Computed values

With MACE-MPA-0+D3(BJ) (machine-learned potential), we obtain for scandium aluminum tungsten oxide (ScAlWO6) [P-31c] a stiffness matrix element C44 of 103.8 GPa, a Poisson's ratio νH in the Hill approximation of 0.289, an isotropic aggregate VP of 7.400 km/s, a transverse elastic wave velocity in the polycrystal of 4.032 km/s and a Debye temperature from elastic constants of 607.5 K.
Calculations on Al3InP3Sb [R3m] with PET-OMAD-S (machine-learned potential) yield a stiffness matrix element C44 of 28.53 GPa, a Poisson's ratio νH in the Hill approximation of 0.299, an empirical Vickers hardness estimate of 4.767 GPa, an isotropic aggregate VP of 5.525 km/s, a transverse elastic wave velocity in the polycrystal of 2.958 km/s and a Debye temperature from elastic constants of 342.9 K.
With PET-MAD-S 1.6 (machine-learned potential), we obtain for hafnium indium sulfide (Hf2InS) [R3m] a stiffness matrix element C44 of 74.44 GPa, a Poisson's ratio νH in the Hill approximation of 0.327, an isotropic aggregate VP of 4.188 km/s, a transverse elastic wave velocity in the polycrystal of 2.123 km/s and a Debye temperature from elastic constants of 262.1 K.
Calculations on magnesium copper nitride (MgCuN) [P4_2/mmc] with MACE-MPA-0 (machine-learned potential) yield a stiffness matrix element C44 of 35.10 GPa, a Poisson's ratio νH in the Hill approximation of 0.296, an isotropic aggregate VP of 6.332 km/s, a transverse elastic wave velocity in the polycrystal of 3.410 km/s and a Debye temperature from elastic constants of 486.0 K.
With PET-MAD-S 1.6 (machine-learned potential), we obtain for SrRaSTe [R3m] a stiffness matrix element C44 of 26.54 GPa, a Poisson's ratio νH in the Hill approximation of 0.299, an isotropic aggregate VP of 3.408 km/s, a transverse elastic wave velocity in the polycrystal of 1.825 km/s and a Debye temperature from elastic constants of 182.9 K.
With PET-OMat-S (machine-learned potential), we obtain for SrCa2Al [P4/mmm] a stiffness matrix element C44 of 16.42 GPa, a Poisson's ratio νH in the Hill approximation of 0.235, an isotropic aggregate VP of 4.160 km/s, a transverse elastic wave velocity in the polycrystal of 2.450 km/s and a Debye temperature from elastic constants of 243.9 K.
With PET-MAD-S 1.6+D3(BJ) (machine-learned potential), we obtain for CsClF6 [R-3m] a stiffness matrix element C44 of 9.69 GPa, a Poisson's ratio νH in the Hill approximation of 0.343, an isotropic aggregate VP of 2.636 km/s, a transverse elastic wave velocity in the polycrystal of 1.288 km/s and a Debye temperature from elastic constants of 167.3 K.
With PET-OMAD-S (machine-learned potential), we obtain for BaCaGa [P4/nmm] a stiffness matrix element C44 of 15.19 GPa, a Poisson's ratio νH in the Hill approximation of 0.221, an isotropic aggregate VP of 3.140 km/s, a transverse elastic wave velocity in the polycrystal of 1.879 km/s and a Debye temperature from elastic constants of 190.9 K.
Calculations on Fe2Pd3Au intermetallic [P4/mmm] with SevenNet-l3i5 (machine-learned potential) yield a stiffness matrix element C44 of 57.17 GPa, a Poisson's ratio νH in the Hill approximation of 0.382, an isotropic aggregate VP of 4.670 km/s, a transverse elastic wave velocity in the polycrystal of 2.044 km/s and a Debye temperature from elastic constants of 278.8 K.
Calculations on AcCsSeTe [R3m] with PET-OMat-S (machine-learned potential) yield a stiffness matrix element C44 of 13.71 GPa, a Poisson's ratio νH in the Hill approximation of 0.261, an isotropic aggregate VP of 2.804 km/s, a transverse elastic wave velocity in the polycrystal of 1.595 km/s and a Debye temperature from elastic constants of 150.7 K.
With PET-OMat-S+D3(BJ) (machine-learned potential), we obtain for rubidium barium arsenide (RbBaAs) [P4/nmm] a stiffness matrix element C44 of 4.72 GPa, a Poisson's ratio νH in the Hill approximation of 0.323, an isotropic aggregate VP of 2.671 km/s, a transverse elastic wave velocity in the polycrystal of 1.365 km/s and a Debye temperature from elastic constants of 130.0 K.
With PET-MAD-S 1.6 (machine-learned potential), we obtain for Hg4S2SeTe [I-42m] a stiffness matrix element C44 of 19.59 GPa, a Poisson's ratio νH in the Hill approximation of 0.375, an isotropic aggregate VP of 2.937 km/s, a transverse elastic wave velocity in the polycrystal of 1.315 km/s and a Debye temperature from elastic constants of 143.3 K.
With PET-OMat-S (machine-learned potential), we obtain for Sc2AgAl intermetallic [P4/mmm] a stiffness matrix element C44 of 64.41 GPa, a Poisson's ratio νH in the Hill approximation of 0.299, an isotropic aggregate VP of 5.159 km/s, a transverse elastic wave velocity in the polycrystal of 2.763 km/s and a Debye temperature from elastic constants of 339.2 K.
Calculations on InCoCu2Sn8 intermetallic [I4/mmm] with MACE-MPA-0 (machine-learned potential) yield a stiffness matrix element C44 of 6.49 GPa, a Poisson's ratio νH in the Hill approximation of 0.430, an isotropic aggregate VP of 3.157 km/s, a transverse elastic wave velocity in the polycrystal of 1.105 km/s and a Debye temperature from elastic constants of 129.1 K.
Calculations on strontium iridium gallium nitride (Sr2IrGaN) [P4/mmm] with SevenNet-l3i5 (machine-learned potential) yield a stiffness matrix element C44 of 21.12 GPa, a Poisson's ratio νH in the Hill approximation of 0.311, an isotropic aggregate VP of 3.981 km/s, a transverse elastic wave velocity in the polycrystal of 2.084 km/s and a Debye temperature from elastic constants of 243.4 K.
With GGA-PBEsol, we obtain for indium yttrium telluride (InYTe2) [R3m] a stiffness matrix element C44 of 22.61 GPa, a Poisson's ratio νH in the Hill approximation of 0.257, an isotropic aggregate VP of 3.122 km/s, a transverse elastic wave velocity in the polycrystal of 1.786 km/s and a Debye temperature from elastic constants of 185.4 K.